Calculated properties

amorphous Ga-Zn oxide (Ga:Zn = 5:1), Ga atom (bonded to 4 O; 3.51 Å from the defect) at interstitial H (charge -1; as H on metal; nearest metals Ga at 1.5 Å, Ga at 2.7 Å, Ga at 2.8 Å, Ga at 3.2 Å and Zn at 3.4 Å) by HSE06 on r2SCAN geometries (remark: such values missed their lab check; a learned potential made the glass; usually not the lowest form at this charge) → C_Q (e²qQ/h) of ⁷¹Ga -13.8 MHz
Ga2O3 (amorphous), Ga atom (with a share of the trapped electrons; neighbours O at 1.81, 1.92 and 1.95 Å; nearest metal Ga at 2.45 Å; 4.79 Å from the defect) at interstitial H (charge -1; as a hydroxyl; nearest metals Ga at 2.4 Å, Ga at 2.5 Å, Ga at 2.7 Å, Ga at 2.9 Å and Ga at 3.2 Å) by r²SCAN (remark: such values missed their lab check; a learned potential made the glass; metals trap two of the electrons; includes a lasting rearrangement of the glass) → C_Q (e²qQ/h) of ⁷¹Ga 23.8 MHz, quadrupolar asymmetry parameter ηQ 0.68
amorphous Ga-Zn oxide (Ga:Zn = 2:1), Ga atom (bonded to 4 O at 1.79 to 1.87 Å), defect-free, quenched sample 5 by HSE06 on r2SCAN geometries (remark: such values missed their lab check; a learned potential made the glass) → C_Q (e²qQ/h) of ⁷¹Ga -20.7 MHz
amorphous indium gallium oxide with an atomic In:Ga ratio of 1:5, Ga atom (bonded to 4 O; 3.75 Å from the defect) at interstitial H (charge -1; as a hydroxyl; nearest metals Ga at 2.4 Å, Ga at 2.5 Å, In at 2.6 Å, Ga at 3.0 Å and Ga at 3.1 Å) by HSE06 on r2SCAN geometries (remark: such values missed their lab check; a learned potential made the glass; metals trap two of the electrons, and in HSE06 such forms are almost never as stable as charge +1) → C_Q (e²qQ/h) of ⁷¹Ga -15.2 MHz
amorphous gallium zinc oxide with an atomic Ga:Zn ratio of 1:1, Ga atom (bonded to 4 O; 3.21 Å from the defect) at an O vacancy (charge +2; the missing O was bonded to 2 Ga and 2 Zn; nearest metals Ga at 2.2 Å, Zn at 2.4 Å, Zn at 2.5 Å, Ga at 2.6 Å and Ga at 3.2 Å) by HSE06 on r2SCAN geometries (remark: such values missed their lab check; a learned potential made the glass) → C_Q (e²qQ/h) of ⁷¹Ga 13.6 MHz
amorphous indium gallium oxide with an atomic In:Ga ratio of 1:2, Ga atom (bonded to 4 O; 3.34 Å from the defect) at an O vacancy (charge 0; the missing O was bonded to 2 In and 1 Ga; nearest metals Ga at 1.4 Å, In at 2.1 Å, In at 2.5 Å, Ga at 2.9 Å and Ga at 3.3 Å) by LAK on r2SCAN geometries (remark: such values missed their lab check; a learned potential made the glass) → C_Q (e²qQ/h) of ⁷¹Ga 22.5 MHz
amorphous indium gallium zinc oxide with an atomic ratio of In:Ga:Zn = 1:4:1, Ga atom (bonded to 4 O; 3.77 Å from the defect) at an O vacancy (charge 0; the missing O was bonded to 1 Ga and 2 Zn; nearest metals Zn at 1.5 Å, Ga at 1.7 Å, Zn at 1.9 Å, Ga at 3.2 Å and In at 3.6 Å) by r²SCAN (remark: such values missed their lab check; a learned potential made the glass; includes a lasting rearrangement of the glass; the sign means little, as η is near 1) → C_Q (e²qQ/h) of ⁷¹Ga -24.3 MHz, quadrupolar asymmetry parameter ηQ 0.94